Calculated properties

MgZn2P2 (P-3m1), (10-10) surface; DFT-r2SCAN; E_surf 0.71 J m-2
MgNiAl₃(100) (P2₁/m, #11), spin polarization neglected; DFT-r2SCAN; E_surf 1.23 J m-2
MoCo₃(202̄3) (P6̄m2, #187); DFT-r2SCAN; E_surf 2.22 J m-2
Tl₂SiSe₃(010) (P1̄, #2); DFT-r2SCAN; E_surf 0.09 J m-2
Zr₁₂AgAl₃(201) (P4/mmm, #123); DFT-r2SCAN; E_surf 1.83 J m-2
LuCo₃Be₂(101̄2) (P6/mmm, #191); DFT-PBEsol; E_surf 2.64 J m-2
Pb₂MgUO₆(010) (P2₁/c, #14); DFT-r2SCAN; E_surf 0.65 J m-2
monoclinic dinitrogen tetroxide(101̄); r2SCAN+rVV10; E_surf 0.16 J m-2